hexagonal FeInO3 / r2SCAN+U, quasi-harmonic to first order / mean linear thermal expansivity α (r2SCAN+U, T = 300 K) 5.8 10⁻⁶/K / mean αL (r²SCAN+U, 300–1000 K) 7.2 10⁻⁶/K / Grüneisen γ (r²SCAN+U, 300 K) 1.17 / αK_T at 300 K from r²SCAN+U 3.20 MPa/K / thermal expansion coefficient along the a axis at 300 K (r2SCAN+U) 6.4 10⁻⁶/K / b-axis thermal expansion coefficient at 300 K (r2SCAN+U) 6.4 10⁻⁶/K
CuFeO3 (R-3) / r2SCAN+U, quasi-harmonic to first order / mean linear thermal expansivity α (r2SCAN+U, T = 300 K) 7.3 10⁻⁶/K / mean αL (r²SCAN+U, 300–1000 K) 8.9 10⁻⁶/K / Grüneisen γ (r²SCAN+U, 300 K) 1.34 / αK_T at 300 K from r²SCAN+U 4.40 MPa/K / thermal expansion coefficient along the a axis at 300 K (r2SCAN+U) 6.7 10⁻⁶/K / b-axis thermal expansion coefficient at 300 K (r2SCAN+U) 6.7 10⁻⁶/K
monoclinic Ba4Cu2O7 (P21/c) / r2SCAN+U, quasi-harmonic to first order / mean linear thermal expansivity α (r2SCAN+U, T = 300 K) 13.1 10⁻⁶/K / mean αL (r²SCAN+U, 300–1000 K) 14.2 10⁻⁶/K / Grüneisen γ (r²SCAN+U, 300 K) 1.54 / αK_T at 300 K from r²SCAN+U 3.39 MPa/K
monoclinic Ni2O7V2 (P21/c) / r2SCAN+U, quasi-harmonic to first order / mean linear thermal expansivity α (r2SCAN+U, T = 300 K) 6.7 10⁻⁶/K / mean αL (r²SCAN+U, 300–1000 K) 8.1 10⁻⁶/K / Grüneisen γ (r²SCAN+U, 300 K) 0.86 / αK_T at 300 K from r²SCAN+U 2.29 MPa/K
cubic GeNi2O4 (Fd-3m) / r2SCAN+U, quasi-harmonic to first order / mean linear thermal expansivity α (r2SCAN+U, T = 300 K) 6.0 10⁻⁶/K / mean αL (r²SCAN+U, 300–1000 K) 7.5 10⁻⁶/K / Grüneisen γ (r²SCAN+U, 300 K) 1.18 / αK_T at 300 K from r²SCAN+U 3.63 MPa/K
monoclinic Br8CuMn3 (C2/m) / r2SCAN+U+rVV10, quasi-harmonic to first order / mean linear thermal expansivity α (r2SCAN+U, T = 300 K) 22.5 10⁻⁶/K / Grüneisen γ (r²SCAN+U, 300 K) 0.84 / αK_T at 300 K from r²SCAN+U 1.28 MPa/K
Mg2CoV2O8 (Cmce) / r2SCAN+U, quasi-harmonic to first order / mean linear thermal expansivity α (r2SCAN+U, T = 300 K) 8.2 10⁻⁶/K / mean αL (r²SCAN+U, 300–1000 K) 9.8 10⁻⁶/K / Grüneisen γ (r²SCAN+U, 300 K) 1.09 / αK_T at 300 K from r²SCAN+U 2.97 MPa/K
monoclinic CaNiO6Si2 (C2/c) / r2SCAN+U, quasi-harmonic to first order / mean linear thermal expansivity α (r2SCAN+U, T = 300 K) 7.9 10⁻⁶/K / mean αL (r²SCAN+U, 300–1000 K) 9.36 10⁻⁶/K / Grüneisen γ (r²SCAN+U, 300 K) 1.08 / αK_T at 300 K from r²SCAN+U 2.75 MPa/K
orthorhombic O4Ti2V (Cmmm) / r2SCAN+U, quasi-harmonic to first order / mean linear thermal expansivity α (r2SCAN+U, T = 300 K) 7.4 10⁻⁶/K / mean αL (r²SCAN+U, 300–1000 K) 9.1 10⁻⁶/K / Grüneisen γ (r²SCAN+U, 300 K) 1.24 / αK_T at 300 K from r²SCAN+U 3.68 MPa/K
ilmenite-type MgMnO3 / r2SCAN+U, quasi-harmonic to first order / mean linear thermal expansivity α (r2SCAN+U, T = 300 K) 7.2 10⁻⁶/K / mean αL (r²SCAN+U, 300–1000 K) 9.2 10⁻⁶/K / Grüneisen γ (r²SCAN+U, 300 K) 1.24 / αK_T at 300 K from r²SCAN+U 3.74 MPa/K
triclinic Na4NiO4 (P-1) / r2SCAN+U, quasi-harmonic to first order / mean linear thermal expansivity α (r2SCAN+U, T = 300 K) 17.0 10⁻⁶/K / mean αL (r²SCAN+U, 300–1000 K) 19.0 10⁻⁶/K / Grüneisen γ (r²SCAN+U, 300 K) 1.044 / αK_T at 300 K from r²SCAN+U 2.70 MPa/K
NiGeF6 (R-3) / r2SCAN+U, quasi-harmonic to first order / mean linear thermal expansivity α (r2SCAN+U, T = 300 K) 20.5 10⁻⁶/K / Grüneisen γ (r²SCAN+U, 300 K) 0.72 / αK_T at 300 K from r²SCAN+U 2.04 MPa/K / thermal expansion coefficient along the a axis at 300 K (r2SCAN+U) 28.6 10⁻⁶/K / b-axis thermal expansion coefficient at 300 K (r2SCAN+U) 28.6 10⁻⁶/K / c-axis thermal expansion coefficient at 300 K (r2SCAN+U) 4.1 10⁻⁶/K